Sn4C3Ge [Amm2]
functional: PET-MAD-S 1.6 (machine-learned potential)
lowest optical phonon frequency at Γ (imaginary shown as negative): 54.67 cm^-1

Ta2ZrC3 [P-3m1], +0.8% axial strain in the [0001] direction
functional: PET-OMAD-S (machine-learned potential)
lowest optical phonon frequency at Γ (imaginary shown as negative): 107.1 cm^-1

Co11HfY [Imm2]
functional: PET-OMat-S (machine-learned potential)
lowest optical phonon frequency at Γ (imaginary shown as negative): 83.72 cm^-1

Sr2ZrTiO6 [Amm2]
functional: PBEsol
lowest optical phonon frequency at Γ (imaginary shown as negative): 70.83 cm^-1

MgCdZnTe3 [P3m1]
functional: r2SCAN
lowest optical phonon frequency at Γ (imaginary shown as negative): 29.25 cm^-1
average electronic part of the relative permittivity: 6.661
n_avg (long-wavelength limit, mean over directions): 2.581

ordered Sn0.5Si0.5C [P-4m2]
functional: PBEsol
lowest optical phonon frequency at Γ (imaginary shown as negative): 230.2 cm^-1
average electronic part of the relative permittivity: 8.505
n_avg (long-wavelength limit, mean over directions): 2.916
optical anisotropy Δn (ne − no): 0.041

Al2NP [R3m], +0.5% axial strain in the [1-100] direction
functional: r2SCAN
lowest optical phonon frequency at Γ (imaginary shown as negative): 162.5 cm^-1

BAlN2 [P-6m2]
functional: PBEsol
lowest optical phonon frequency at Γ (imaginary shown as negative): -670.4 cm^-1

Cd2PCl [P3m1], on the lattice of Cd2AsCl
functional: PET-OMat-S (machine-learned potential)
lowest optical phonon frequency at Γ (imaginary shown as negative): 33.17 cm^-1

InCuF4 [C2/m], ε_biax = -0.8% in the (001) plane
functional: PET-OMat-S+D3(BJ) (machine-learned potential)
lowest optical phonon frequency at Γ (imaginary shown as negative): -28.88 cm^-1

lanthanum fluoride [Pnma], -1% axial strain in the [100] direction
functional: PBE
lowest optical phonon frequency at Γ (imaginary shown as negative): 77.87 cm^-1

CaF2-type nickel disilicide, -3% axial strain in the [001] direction
functional: GFN1-xTB (tight binding)
lowest optical phonon frequency at Γ (imaginary shown as negative): 161.7 cm^-1

ordered In0.5Ga0.5P [R3m], fixed InGaAs2 cell
functional: PBE
lowest optical phonon frequency at Γ (imaginary shown as negative): 70.62 cm^-1

ordered HfS1.5Se0.5, nanosheet, uniaxial strain of +1.5% in the sheet plane, transverse to the shortest primitive vector
functional: PBE
lowest optical phonon frequency at Γ (imaginary shown as negative): 50.69 cm^-1

alpha-nickel(II) sulfide [P63/mmc], ε_biax = +2% in the (0001) plane
functional: MACE-MPA-0 (machine-learned potential)
lowest optical phonon frequency at Γ (imaginary shown as negative): 44.41 cm^-1

HfSTe, sheet, +2.4% biaxial strain in its plane
functional: PBEsol
lowest optical phonon frequency at Γ (imaginary shown as negative): 89.88 cm^-1

CdSiSb2 [P3m1]
functional: PET-MAD-S 1.6 (machine-learned potential)
lowest optical phonon frequency at Γ (imaginary shown as negative): 36.88 cm^-1

ZnNiTe2 [R3m]
functional: SevenNet-0 (machine-learned potential)
lowest optical phonon frequency at Γ (imaginary shown as negative): 34.98 cm^-1

CrTiZrC [P-6m2]
functional: PET-OMat-S (machine-learned potential)
lowest optical phonon frequency at Γ (imaginary shown as negative): 50.22 cm^-1

Mo2TiNbN4 [Pmmm]
functional: AM05
lowest optical phonon frequency at Γ (imaginary shown as negative): -306.9 cm^-1

rhombohedral graphite (C) [R-3m], +1.5% biaxial strain in the (0001) plane
functional: rev-vdW-DF2
lowest optical phonon frequency at Γ (imaginary shown as negative): 854.7 cm^-1

tetragonal hafnium oxide, +1% strain along the [001] axis, no transverse cell relaxation
functional: PBE
lowest optical phonon frequency at Γ (imaginary shown as negative): 24.96 cm^-1
average electronic part of the relative permittivity: 5.003
experiment: unstrained HfO2 (phase not stated): electronic permittivity = 4 (refractive index squared)

GaAlSb2 [P3m1], -1.5% biaxial strain in the (11-20) plane
functional: PET-OMat-S (machine-learned potential)
lowest optical phonon frequency at Γ (imaginary shown as negative): 41.18 cm^-1

WTi3Pb3O12 [R3]
functional: PBEsol
lowest optical phonon frequency at Γ (imaginary shown as negative): 53.31 cm^-1

GaCdPtLi [F-43m]
functional: PBE
lowest optical phonon frequency at Γ (imaginary shown as negative): 112.3 cm^-1

R8 Si [R-3], +2% biaxial strain in the (0001) plane
functional: r2SCAN
lowest optical phonon frequency at Γ (imaginary shown as negative): 159.0 cm^-1

Zr2HfGeS8 [P-4m2]
functional: MACE-MPA-0 (machine-learned potential)
lowest optical phonon frequency at Γ (imaginary shown as negative): -39.70 cm^-1

ordered Sn0.125Si0.875 [P-43m], ε_biax = +0.5% in the (001) plane
functional: LDA
lowest optical phonon frequency at Γ (imaginary shown as negative): 92.87 cm^-1

zincblende boron phosphide [F-43m], -1.5% strain along the [111] axis, no transverse cell relaxation
functional: PBE+D3(BJ)
lowest optical phonon frequency at Γ (imaginary shown as negative): 828.4 cm^-1
average electronic part of the relative permittivity: 9.185
experiment: unstrained BP (F-43m): electronic permittivity = 7.8 (300 K)

NiCoPtAl3 [P4mm]
functional: PET-OMat-S (machine-learned potential)
lowest optical phonon frequency at Γ (imaginary shown as negative): 76.43 cm^-1

ordered Zr0.5Ti0.5SeTe, nanosheet, in-plane strain: +3%, biaxial
functional: PBE
lowest optical phonon frequency at Γ (imaginary shown as negative): -30.04 cm^-1

lead titanate [Amm2]
functional: PBE
lowest optical phonon frequency at Γ (imaginary shown as negative): 61.24 cm^-1
average electronic part of the relative permittivity: 7.001
n_avg (long-wavelength limit, mean over directions): 2.646
experiment: PbTiO3 (P4mm): electronic permittivity = 6.25, refractive index = 2.668 (ceramic, at 633 nm)